B-type Sc$_{2}$O$_{3}$ [C2/m], P at the O position (P$_{\mathrm{O}}$) (site 3 of 5), 1 in 27; HSE06 hybrid DFT; substitution energy: 8.1 eV
Ti$_{5}$Ru$_{6}$As [Immm]; MACE-MPA-0 (machine-learned potential); formation energy: -0.7 eV per atom
Sc$_{4}$AgCu [P4/mmm], Au at the Cu position (Au$_{\mathrm{Cu}}$), 1 in 4; GAM; density of states within about 0.4 eV of the Fermi level: 1.512 states/eV per atom; net spin moment of the cell: 0.016 μB; largest spin moment on one atom: 0.011 μB
La$_{3}$Cu$_{4}$P$_{4}$O$_{2}$ [I4/mmm], (101) slab, 3.9 Å film; r2SCAN+rVV10; density of states within about 0.2 eV of the Fermi level: 0.232 states/eV per atom
Zr$_{5}$Pb$_{3}$Te [P6$_{3}$/mcm]; HSE06 hybrid DFT; density of states within about 0.4 eV of the Fermi level: 0.363 states/eV per atom
YTlGeBr$_{6}$ [P312]; PET-OMat-S (machine-learned potential) (remark: without LO-TO splitting); highest zone-center phonon: 190 cm⁻¹
In$_{7}$As$_{2}$Sb$_{5}$ [P1], neutral Sb self-interstitial (Sb$_{\mathrm{i}}$), 42-atom cell, from the pure elements; r2SCAN+D4 (remark: doubtful: it includes the strain energy of another functional's geometry); formation energy: 2.5 eV
MgMnZn$_{6}$ [Amm2], (010) slab, 4.1 Å film; DFT (PBEsol); surface energy: 1.2 J/m²
CsLaTe$_{2}$ [R$\bar{3}$m], neutral Te vacancy (V$_{\mathrm{Te}}$), 28-atom cell; r2SCAN+D3(BJ)-ATM (remark: doubtful: the moment doesn't fit the electron count, so bands are partly filled on this k-mesh); net spin moment of the cell: 1.009 μB; largest spin moment on one atom: 0.066 μB
WPtAu [P4/nmm], (101) surface, 8.1 Å film; DFT (PBEsol); work function: 5.1 eV
MgCu$_{2}$SiSe$_{3}$Te [Cm], (010) slab, 4.1 Å film; r2SCAN+SOC; electron affinity: 3.7 eV
Ba$_{2}$MgAl$_{2}$As$_{4}$ [C2/m]; r2SCAN+rVV10; electron effective mass: 0.32 electron masses